DFT results

Formula & Space group & System & Theory & Remark & Result \\
\hline
Bi2Sb2STe5 & P2/m & two-dimensional crystal, 2 layers thick & rVV10 & doubtful & hole effective mass m_h* harmonically averaged over directions 0.280 mₑ \\
Pt2S3Se & - & neutral S vacancy (site 1 of 3) in a sheet, 36-atom cell, from the pure elements & optPBE-vdW & doubtful: it includes the strain energy of another functional's geometry & ΔE_f 1.77 eV \\
(10-10)-oriented KSrBi surface & P63/mmc & 15.3 Å thick film & WC & - & WF 3.02 eV \\
ScHf2Si2 & P4/mbm & - & r²SCAN & - & lattice parameter a 7.020 Å; lattice parameter c 3.697 Å; calculated density 8.350 g/cm3; ⟨d_NN⟩ 2.642 Å; smallest interatomic separation 2.464 Å \\
Ba2CaAl2P4 & C2/m & - & PBEsol & - & volume per atom 24.2 A^3/atom \\
(11-20)-oriented Mo4GaGeC2 surface & P-6m2 & 6.2 Å thick film & HISS & - & calculated band gap 0.00 eV \\
(100)-oriented AgBiSF2 surface & Cmcm & 3.8 Å thick film & HSE06 & - & ionization energy 6.99 eV \\
Zn8S7Se & P-4m2 & In substitutional on Zn (site 3 of 4), doped with 6.25% indium & PBEsol & doubtful: the moment doesn't fit the electron count, so bands are partly filled on this k-mesh & total spin moment m_s of the cell 0.748 μ_B; maximum site-projected spin moment 0.168 μ_B \\
W2Fe3P & P63/mmc & - & r²SCAN & - & density of states N(E) averaged over approximately E_F ± 0.4 eV 0.677 states/eV per atom; spin polarization around the Fermi energy -11.88 %; maximum site-projected spin moment 2.521 μ_B \\
Rh2CoSe6 & - & (100) thin film, film thickness ~9 Å, plane indexed on the ordered lattice & r²SCAN & - & WF 5.03 eV \\
Ir4Co5 & I4/mmm & - & PBEsol & - & net magnetization 0.64 μB per atom \\
(010)-oriented Hf2Zr3Rh3 surface & Immm & 11.7 Å thick film & PBEsol & - & WF 4.05 eV \\
TiNi2Si2 & I4/mmm & neutral interstitial C, 25-atom cell, chemical potentials of the pure elements & HSE06 & doubtful: it includes the strain energy of another functional's geometry & ΔE_f 1.78 eV \\
LaNiCuGa & R3m & - & PET-OMat-S (machine-learned potential) & - & bulk modulus K 76 GPa \\
(001)-oriented NbWMo2C2 surface & P21 & 18.2 Å thick film & SevenNet-l3i5 (machine-learned potential) & - & surface energy per unit area 3.00 J m-2 \\
Li2BaCaBi2 & C2/m & - & LC-ωPBE & - & volume per atom 28.6 A^3/atom \\